DFT results

According to PBEsol+SOC, La$_2$MnAlO$_6$ (R$\bar{3}$) has a net magnetic moment of 0.40 μB/atom.